compound  case  method  remark  result
amorphous InGaZnO4 (cooled at 3 K/ps)  O atom (neighbours Ga at 1.85 Å (which has 3 O), Ga at 1.89 Å (5 O), Zn at 1.94 Å (5 O); 3.2 Å from the defect) at an O vacancy holding one H (charge 0; as H on metal; the missing O was bonded to 1 In, 1 Ga and 2 Zn; nearest metals Ga at 1.8 Å, Zn at 2.1 Å, In at 2.4 Å, Zn at 2.5 Å and Ga at 3.5 Å)  HSE06 on r2SCAN geometries  not checked against measurements; a learned potential made the glass; it may ionize in a larger cell; this form is never the stable one in HSE06  A_iso(¹⁷O) -54.4 MHz; principal value of A(¹⁷O) with the smallest magnitude -42.6 MHz; principal value of A(¹⁷O) with the second-largest magnitude -43.1 MHz; principal value of A(¹⁷O) with the largest magnitude -77.5 MHz
bare Ru(0001)  RuO4 adsorbed on a full inhibitor layer of trimethoxy(propyl)silane (bound by Si(nPr)(OMe)3 → SiC6H15O3* + ½ H2; 1.9 per nm²), 1.57 nm² cell, gas at 10 Pa  transition-state theory on rev-vdW-DF2//r2SCAN+rVV10  not checked against measurements; its electronic state is in doubt; with estimated vibrations  base-10 logarithm of the equilibrium fractional coverage of the intact adsorbate at 250 °C, without reactions 0.0
In-Ga-Zn oxide (amorphous, 2:1:1 metal atomic ratio)  H atom (of a hydroxyl; nearest O at 1.018 and 1.49 Å; its O has Ga at 1.84 Å (which has 4 O), In at 2.12 Å (5 O)) at interstitial H (charge -1; as a hydroxyl; nearest metals Ga at 2.4 Å, Zn at 2.5 Å, In at 2.6 Å, Zn at 2.7 Å and Ga at 3.1 Å)  LAK on r2SCAN geometries  such values missed their lab check, which had only other elements; a learned potential made the glass; metals trap two of the electrons, and in HSE06 such forms are almost never as stable as charge +1; includes a lasting rearrangement of the glass  ²H quadrupole coupling C_Q (eQV_zz/h) 0.147 MHz; quadrupolar asymmetry 0.13
clean Si0.5Ge0.5(001)-2×1  band of the Si-Si stretch of SiH3 bonded to Si (mixed with the motion of the slab's own bonds; one mode per cell) at the reacting site after the step SiH4(g) → SiH3* + H* (at the two atoms of one dimer (bare Si and bare Si)), 2.5 nm² cell  rev-vdW-DF2  not checked against measurements; the product may have lower forms  absolute IR intensity A per cell (E-field perpendicular to the surface) 0.2 km/mol